1. Sc5InN6 (space group C2/m), +1% biaxial strain in the (001) plane, other dimensions held: DFT (LDA) calculated Eg^dir 0.881 eV
2. rhombohedral barium titanate, +3% biaxial strain in the (0001) plane, other dimensions held: GW (G0W0@PBE) calculated Eg^dir 4.674 eV [experimental value: unstrained BaTiO3 (tetragonal, P4mm): smallest direct gap 3.13 eV (single crystal, 298 K, from k^2 extrapolation, optical absorption edge)]
3. ordered Zr0.5Ti0.5Se2 (space group P-4m2, #115): optB86b-vdW (remark: doubtful: the gap is so narrow that the bands may be crossed or inverted) calculated Eg^dir 0.101 eV
4. InAl2AsSb2 (space group I-4m2), on the lattice of InGa2AsSb2: DFT (LDA) calculated Eg^dir 0.390 eV